First-principles data

Within r2SCAN meta-GGA, a SiO1.22N0.52/InAlAs2 stack (remark: a learned potential made the glass; this method failed its lab check) is found to have a gate dielectric density of 2.412 g/cm³ and an insulator's high-frequency relative permittivity ε∞ of 2.592.
a Si2Ta2O9/GaN stack was studied in r2SCAN meta-GGA (remark: a learned potential made the glass), where its gate dielectric density equals 4.570 g/cm³ and its insulator's high-frequency relative permittivity ε∞ equals 2.940.
Within r2SCAN meta-GGA, a Nd0.9Sc0.1O1.5/GaN stack (remark: a learned potential made the glass) is found to have a gate dielectric density of 6.361 g/cm³ and an insulator's high-frequency relative permittivity ε∞ of 4.146.
an Y0.9Ge0.1O1.55/4H-SiC stack was studied in r2SCAN meta-GGA (remark: a learned potential made the glass), where its gate dielectric density equals 4.911 g/cm³ and its insulator's high-frequency relative permittivity ε∞ equals 3.689.